## amorphous 64.5TiO2-29Bi2O3-6.5GeO2 (mol%)
r2SCAN+rVV10 results
remark: a learned potential made the glass
mass density: 6.52 g/cm^3

## amorphous Si56B32Mg12 oxide
r2SCAN+rVV10 results
remark: a learned potential made the glass
mass density: 2.282 g/cm^3
E-modulus: 52.208 GPa
avg. CN of cations: 3.764
mean nearest-neighbour bond distance: 1.613 Å
formation energy per atom (E_form): -2.808 eV per atom

## amorphous As50Te42Se8
r2SCAN+rVV10 results
remark: a learned potential made the glass
mass density: 5.20 g/cm^3

## amorphous 55HfO2·45ZrO2
r2SCAN+rVV10 results
remark: a learned potential made the glass
mass density: 7.59 g/cm^3